Within r2SCAN on HSE06 geometries, Ni(Al) in α-alumina (charge 0, spin 1/2, about C1 symmetry, nucleus: O with 3 Al at 1.83 to 1.93 Å and 1 Ni at 1.96 Å, 1.96 Å from the atom with the most spin) is found to have a quadrupole coupling eQVzz/h of ¹⁷O of 2.83 MHz and a net spin on the atom (in its Voronoi cell) of 0.064 electrons.
Within r2SCAN on HSE06 geometries, the Ta(Hf)–Hᵢ complex in monoclinic hafnium oxide (space group No. 14) (charge +1, spin 1/2, about C1 symmetry, nucleus: O with 1 H at 1.91 Å, 1 Ta at 2.06 Å and 2 Hf at 2.08 to 2.14 Å, 2.06 Å from the atom with the most spin) (remark: this charge is never the stable one) is found to have a quadrupole coupling eQVzz/h of ¹⁷O of -1.59 MHz and a net spin on the atom (in its Voronoi cell) of 0.039 electrons.